HfO2 (space group P42/nmc), Mn on Hf's site by DD-RSH-CAM (remark: this charge state isn't settled) → nearest-neighbour distance d_NN of Mn (neighbour: O), charge -2 2.13 Å, displacement of Mn from the lattice site in charge state -2 0.03 Å, nearest-neighbour distance d_NN of Mn (neighbour: O), charge -4 2.10 Å, displacement of Mn from the lattice site in charge state -4 0.05 Å
rhombohedral BaTiO3 (space group R3m), Mn dopant on a Ba site (MnBa) by HSE06 hybrid DFT → nearest-neighbour distance d_NN of Mn (neighbour: O), charge -1 2.13 Å, displacement of Mn from the lattice site in charge state -1 0.93 Å